{"formula": "TiCo2Pt", "sg": "P4/mmm", "case": "-0.75% equibiaxial strain in (001)", "xc": "r2SCAN+rVV10", "remark": "doubtful", "net magnetization [μB/atom]": 0.46}
{"formula": "L12 FePd3", "sg": "Pm-3m", "case": "at 7.5 GPa", "xc": "MS-PBEl", "net magnetization [μB/atom]": 1.11, "experiment": "FePd3 (Cu3Au type, Pm-3m) at ambient pressure: saturation moment per atom 1 μB (approximate value)"}
{"formula": "FeN4", "sg": "P-1", "case": "-3% equibiaxial strain in (001)", "xc": "DFT-LDA", "net magnetization [μB/atom]": 0.03}
{"formula": "tetragonal Mn3Ge", "xc": "r2SCAN+SOC", "remark": "not the ground state; doubtful", "net magnetization [μB/atom]": 2.25, "experiment": "saturation moment per atom 0.23 μB (D0_22, 298 K, composition Mn3.4Ge)"}
{"formula": "La2VNiO6", "sg": "R-3", "xc": "PBEsol+SOC", "remark": "not the ground state", "net magnetization [μB/atom]": 0.24}
{"formula": "Mn2Pb", "sg": "P6_3/mmc", "xc": "GGA-PBEsol", "net magnetization [μB/atom]": 2.05}
{"formula": "MgMn3Se2Te2", "sg": "P3m1", "case": "at 8 GPa", "xc": "DFT-LDA", "net magnetization [μB/atom]": 0.68}
{"formula": "W2CrSi2C5", "sg": "P3m1", "case": "in the W2HfSi2C5 lattice", "xc": "rSCAN", "net magnetization [μB/atom]": 0.20}
{"formula": "ZrMoS3Te", "sg": "P3m1", "xc": "HSE06+D3(BJ)", "net magnetization [μB/atom]": 0.14}
{"formula": "TiCo7", "sg": "Fm-3m", "xc": "PBEsol+SOC", "remark": "doubtful", "net magnetization [μB/atom]": 1.13}
{"formula": "Mo2InGaO6", "sg": "Pm", "xc": "N12-SX", "net magnetization [μB/atom]": 0.40}
{"formula": "VSTe", "sg": "P-6m2", "xc": "r2SCAN+D3(BJ)", "net magnetization [μB/atom]": 0.38}
{"formula": "VPd2Ag", "sg": "Fmmm", "xc": "r²SCAN", "net magnetization [μB/atom]": 0.00}
{"formula": "MnCo2", "sg": "Fd-3m", "xc": "r2SCAN+rVV10", "net magnetization [μB/atom]": 2.46}
{"formula": "Fe4Al3Si", "sg": "P4/mmm", "xc": "r²SCAN", "remark": "doubtful: it relaxed to a cell whose proportions differ from the given one's by over 8%", "net magnetization [μB/atom]": 0.56}
{"formula": "L12 TiCo3", "sg": "Pm-3m", "case": "+2.4% equibiaxial strain in (110)", "xc": "LAK", "remark": "doubtful", "net magnetization [μB/atom]": 0.71}
{"formula": "Mg2Sc2MoWO8", "sg": "C2/m", "case": "-1.5% uniaxial strain along [010]", "xc": "HSE", "remark": "not the ground state", "net magnetization [μB/atom]": 0.00}
{"formula": "BaSrCaFeO5", "sg": "Imm2", "case": "pressurized to 8 GPa", "xc": "MVS", "remark": "doubtful", "net magnetization [μB/atom]": 0.44}
{"formula": "VMn2", "sg": "C2/m", "case": "in the VMo2 lattice", "xc": "r²SCAN", "remark": "doubtful", "net magnetization [μB/atom]": 1.41}
{"formula": "NbVCo2Sb2", "sg": "P-4m2", "xc": "GGA-PBEsol", "net magnetization [μB/atom]": 0.33}
{"formula": "Mg2Mn2Ti", "sg": "I4/mmm", "xc": "WC", "remark": "doubtful", "net magnetization [μB/atom]": 0.96}
{"formula": "LaY2TiO", "sg": "P4/mmm", "case": "in the LaY2ZrO lattice", "xc": "r²SCAN", "net magnetization [μB/atom]": 0.43}
{"formula": "PrAuSn", "sg": "P6_3mc", "case": "in the PrAuGe lattice", "xc": "HSE", "net magnetization [μB/atom]": 0.68}
{"formula": "MoVS2Se2", "sg": "P3m1", "xc": "BEEF-vdW", "net magnetization [μB/atom]": 0.16}